Computed values

* tetragonal zinc gallium telluride ZnGa2Te4 in I-42m, no. 121, 300 K: r2SCAN+rVV10 phonon frequency below which 50% of the heat is carried for a grain size of 100 nm 45 cm^-1, phonon frequency below which 90% of the heat is carried for a grain size of 100 nm 82 cm^-1
* orthorhombic BaAl2Se2S2 in Cccm, no. 66, 600 K: r2SCAN+rVV10 v_median of heat carriers along the axis of largest κ 1.6 km s⁻¹, median relaxation time of heat-carrying phonons along the highest-κ direction 3.9 ps
* orthorhombic Cs2SiP2 in Ibam, no. 72: r2SCAN and r2SCAN+rVV10 max. polar LO freq. 482 cm^-1
* monoclinic ordered Ba0.5Sr0.5O2 in C2/m, no. 12, conduction electrons: HSE06+SOC largest ratio of power factor to scattering time at 300 K with a thermopower of at least 100 μV/K in magnitude 5.5 ×10¹⁰ W/(m K² s)
* orthorhombic InAsSe3 in Cmc21, no. 36: HSE06+SOC undoped a-axis Seebeck coefficient at 600 K -361 μV/K, undoped a-axis Seebeck coefficient at 900 K -248 μV/K, undoped b-axis Seebeck coefficient at 600 K -832 μV/K, undoped b-axis Seebeck coefficient at 900 K -554 μV/K, undoped c-axis Seebeck coefficient at 600 K -104 μV/K, undoped c-axis Seebeck coefficient at 900 K -150 μV/K
* orthorhombic strontium tin phosphide Sr5Sn2P6 in Pbam, no. 55: r2SCAN+rVV10 Sn–P nearest-neighbor distance 2.50 Å, Sr–P nearest-neighbor distance 3.02 Å
* alpha-ZnP2 in P43212: r²SCAN percent expansion of the a axis for 1% volume expansion 0.34, per cent change in c-axis length for a unit-cell volume change of 1 per cent 0.33
* LaWN3 in R3c, at 300 K: r²SCAN median mean free path of heat carriers 16 nm, median group velocity of heat-carrying phonons 3.1 km s⁻¹, median lifetime of heat-carrying phonons 6.8 ps